Simulation summary

We ran DFT (PBEsol) on the neutral Ti vacancy in orthorhombic Pt3Ir3Ti2 in Pmmm, #47 (32 atoms per supercell) and found that its density of states N(E) averaged over approximately EF ± 0.4 eV is 0.566 states/eV per atom.